First-principles data

gaseous WCl4Br (name: bromotetrachlorotungsten) was studied in binary-encounter-Bethe (BEB) theory on G0W0 levels//ωB97X-D3(BJ) (remark: not checked against measurements), where its kiz (Maxwellian, Te = 2 eV) equals 5.5e-16 m³/s, its kiz (Maxwellian, Te = 3 eV) equals 4.8e-15 m³/s, its kiz (Maxwellian, Te = 5 eV) equals 3.3e-14 m³/s and its kiz (Maxwellian, Te = 10 eV) equals 1.7e-13 m³/s.
iPrOH adsorbed on bare Si0.5Ge0.5(100), with buckled dimers (p(2×2)) (coverage 0.82 per nm², intact) was studied in ωB97M-V//r²SCAN+rVV10 (remark: the same calculation in r2SCAN+rVV10 missed its lab check; one random arrangement of the alloy), where its electronic adsorption energy ΔE_ads, exothermic negative equals -1.53 eV.
the aqueous conversion of [La(H3SiO4)2(H2O)6]⁺ (square antiprismatic, singlet, ligand bound by 2 O, protonated at O ×6) to [La(H3SiO4)2(H2O)5]⁺ (capped octahedral, singlet, ligand bound by 2 O, protonated at O ×6) (balanced by liquid water; ligand, in any protonation state: silicate) was studied in LC-ωPBE-D3(BJ)/SMD//B3LYP-D4 with no outer waters (remark: not checked against measurements), where its standard free energy change ΔG° at 25 °C equals 2.1 kJ mol⁻¹.
Within hybrid DFT (HSE06), a nearest-neighbor C_{O}–K_{i} pair in alpha-quartz silicon(IV) oxide (P3_221) (q = +1, S = 1, approximate C1 symmetry) is found to have a summed spin population Σρ(C) of 1.68 electrons, a summed spin population Σρ(K) of 0.04 electrons, a summed spin population Σρ(O) of 0.20 electrons and a summed spin population Σρ(Si) of 0.08 electrons.
Within r²SCAN with semicore states, an O atom (bonded to 2 In and 2 Zn at 1.99 to 2.27 Å) (the higher in coupling of 2 such) in non-crystalline In–Ga–Zn oxide with [In]:[Ga]:[Zn] = 5:1:3 (quenched structure 5, no defects) (remark: such values missed their lab check; a learned potential made the glass) is found to have a ¹⁷O quadrupole coupling constant (C_Q) of 1.80 MHz.
Within DFT-PBEsol, Sn-doped tetragonal HfO2 (P42/nmc) with 6.25% of the cation sites substituted (lattice-matched to the polar phase's (001) plane under 0% biaxial strain, own minimum-energy orientation, cation disorder from a single Hf30Sn2O64 SQS) (remark: not checked against measurements; the tetragonal cell is distorted, and is tetragonal only on average) is found to have a mean optical dielectric constant of 5.10.
Within r²SCAN-D4/SMD//B3LYP-D4 with 12 explicit outer waters, the reaction [Rh(NH3)3(H2O)3]³⁺ + NH3 ⇌ [Rh(NH3)4(H2O)2]³⁺ + H2O in aqueous solution (remark: the same calculation in ωB97M-V/SMD missed its lab check; the method's mean absolute error on like measurements is 2.9 log units) is found to have a log10 of the stability constant at 25 °C of 9.3.
The etch step (*Si)GeI3 + H2O(g) → *SiH + GeI3(OH)(g) (H2O breaking the last Ge-Si back bond) on H-terminated Si(111) (one H per surface Si atom) (lateral cell size: 1.15 nm²) was studied in rev-vdW-DF2//r²SCAN+rVV10 (remark: r2SCAN+rVV10 missed its lab check on barriers; a lower path may exist; a structure isn't fully relaxed), where its intrinsic activation barrier (referenced to the adsorbed reactants) equals 2.08 eV, its ΔE‡ measured from the separated reactants equals 1.84 eV, its transition-state energy relative to the adsorbed products equals 1.61 eV and its overall energy barrier (largest increase from any state to a subsequent one, including desorption) equals 2.08 eV.
The reaction Mg(THF)* + THF(g) → Mg(THF)2* at a top Mg atom (originally bonded to 5 F) on MgF2(110) (1.58 nm² cell) was studied in HSE06-D3(BJ)//r²SCAN+rVV10 (remark: not checked against measurements; a state may be metastable), where its reaction energy for uptake of the ligand equals 0.30 eV.
An N atom (bonded to N, and to 2 Cu of the surface) of intact adsorbed N2O on bare Cu(100) (coverage 0.99 per nm²) was studied in r²SCAN+rVV10 (remark: at best metastable, as a reacted form is lower), where its nitrogen–nitrogen bond length equals 1.26 Å, its min. N-Cu bond length (to surface) equals 1.89 Å, its max. N-Cu bond length (adsorbate-substrate) equals 1.94 Å and its Δz above the uppermost heavy atom of the adsorbate-free surface equals 1.3 Å.
Within r²SCAN+rVV10, a single Si atom adsorbed on Au(111) is found to have a nearest Au neighbor distance in the transition-state geometry of the most favorable hop of 2.34 Å, an adatom height at the transition state of the easiest hop, relative to the clean surface's outermost atom of 1.61 Å, a net Bader charge at the saddle point of the lowest-energy hopping path of 0.94 e and an absolute Hirshfeld spin moment of the adatom at the saddle point of the easiest hop of 0.00 Bohr magnetons.
Within DFT (r2SCAN), an O atom (bonded to 4 In; 3.50 Å from the defect) at an O vacancy (charge +2; the missing O was bonded to 4 In; nearest metals In at 1.8 Å, In at 2.4 Å, In at 2.9 Å, In at 3.0 Å and Zn at 3.2 Å) in amorphous In-Zn oxide (In:Zn = 5:1) (remark: such values missed their lab check; a learned potential made the glass) is found to have a ¹⁷O quadrupole coupling constant (C_Q) of -1.77 MHz and an EFG asymmetry parameter η of 0.74.